First-principles data

[HSE06] CdZn4S2Se3 (space group No. 160): lattice constant a = 4.013 Å, c = 49.31 Å, density ρ = 4.890 g/cm³, average distance from each atom to its closest neighbor = 2.415 Å, d_min(Zn–first shell) = 2.340 Å, longest Zn–neighbour distance in the first coordination sphere = 2.466 Å
[OFR2] TaZn7 (space group No. 225), -1.5% uniaxial strain parallel to [111]: volume per atom = 14.5 Å3/atom
[HSE06] Zr2VCo2Cu (space group No. 12): density of electronic states g(E) within roughly 0.4 eV on either side of the Fermi level = 0.699 states/eV per atom
[PBEsol] MgInSnPb (space group No. 99): bulk modulus K = 46 GPa
[r²SCAN+D3(BJ)] ZnBi2 (space group No. 191) (remark: doubtful): average vF = 10.79 10⁵ m/s
[SevenNet-l3i5 (machine-learned potential)] GdAgAl4Ge2 (space group No. 166): modulus of rigidity (Hill average) = 17.68 GPa, E_Hill = 49.53 GPa, C11 = 110.7 GPa, C12 = 71.16 GPa, C13 = 67.62 GPa, C33 = 116.5 GPa
[AM05] In4Sn4SbAs3 (space group No. 215): formation energy from the elements = 0.19 eV per atom
[PBEsol] CaCdOS (space group No. 186), +0.5% uniaxial strain parallel to [0001]: directional harmonic mean hole mass ⟨1/mh*⟩⁻¹ = 0.496 m0, strain energy = 0.106 meV/atom, axial stress under uniaxial loading (tensile positive) = 0.391 GPa